AgIn2 [Fm-3m] by DFT (r2SCAN) → plasma frequency 8.20 eV, rms Fermi velocity 13.4 ×10⁵ m/s, resistivity times mean free path 9.98 ×10⁻¹⁶ Ω m²
Mg2Ru5SiP2 [P4/mbm] by DFT (r2SCAN) → plasma frequency 3.52 eV, rms Fermi velocity 3.81 ×10⁵ m/s, resistivity times mean free path 18.2 ×10⁻¹⁶ Ω m², lowest plasma frequency 2.78 eV, highest plasma frequency 4.66 eV, resistivity times mean free path along best axis 10.6 ×10⁻¹⁶ Ω m²
orthorhombic Bi1 In1 Pd2 [Pbcm] by DFT (r2SCAN) → plasma frequency 4.56 eV, rms Fermi velocity 6.61 ×10⁵ m/s, resistivity times mean free path 17.0 ×10⁻¹⁶ Ω m², lowest plasma frequency 4.35 eV, highest plasma frequency 4.74 eV, resistivity times mean free path along best axis 16.2 ×10⁻¹⁶ Ω m²
SrPd4Sn2 [I4/mcm] by DFT (r2SCAN) → plasma frequency 4.18 eV, rms Fermi velocity 5.98 ×10⁵ m/s, resistivity times mean free path 17.6 ×10⁻¹⁶ Ω m², lowest plasma frequency 3.79 eV, highest plasma frequency 4.86 eV, resistivity times mean free path along best axis 13.1 ×10⁻¹⁶ Ω m²